Calculated properties

At the DFT (PBEsol) level, perovskite GeMgO$_3$ shows an energy of formation of -2.14 eV per atom. In experiments on GeMgO3 (phase not stated), the formation enthalpy is -1208.3 kJ/mol, or -2.5046 eV/atom (298 K). At the DFT (PBE) level, CrO$_4$Ta (Cmmm) (remark: doubtful) shows a lowest optical phonon at the zone centre (negative if imaginary) of 61.90 cm⁻¹. According to r2SCAN+D3(BJ), NbMoS2Se2 (Pm) has a mean distance from Mo to its 6 nearest neighbours of 2.480 Å. At the DFT (PBE) level, a neutral germanium vacancy ($\mathrm{V_{Ge}}$) (next to 1 Ge and 3 Si) in Ge$_2$Si (P3m1) (24-atom cell) (remark: doubtful) shows a net spin moment of the cell of 0.179 μB and a largest spin moment on one atom of 0.030 μB.